DFT results

Calculations on Mg2GaBiO6 [R3] with SevenNet-0 (machine-learned potential) yield a frequency of the lowest Γ-point optical mode (negative values denote imaginary frequencies) of 154.7 cm^-1.
Calculations on Ni₃Sn intermetallic [I4/mmm] ((110) plane strained biaxially by -2%) with PET-MAD-S 1.6 (machine-learned potential) yield a frequency of the lowest Γ-point optical mode (negative values denote imaginary frequencies) of 160.7 cm^-1.